Computed values

When a complex of substitutional Bi and substitutional P in Ge (at the measured lattice, charge +1, spin 1/2, about Cs symmetry, nucleus: Ge with 4 Ge at 2.44 to 2.45 Å, 10.46 Å from the atom with the most spin, mean of 2 alike) is calculated with HSE06 (remark: this charge is never the stable one; the isotropic part lacks core polarization), the isotropic ⁷³Ge hyperfine coupling a is -9.97 MHz and the axial ⁷³Ge hyperfine coupling b (A∥ = a + 2b) is -0.39 MHz.

When a complex of a F atom occupying an O lattice site and the H interstitial in alpha-quartz GeO$_2$ in P3$_1$21 (charge +1, spin 1/2, about C1 symmetry, nucleus: Ge with 3 O at 1.76 to 1.94 Å, part of the defect and with the most spin) is calculated with PBEsol on HSE06 geometries (remark: this charge is never the stable one; the isotropic part lacks core polarization), the isotropic ⁷³Ge hyperfine coupling a is -769 MHz and the axial ⁷³Ge hyperfine coupling b (A∥ = a + 2b) is -13.5 MHz.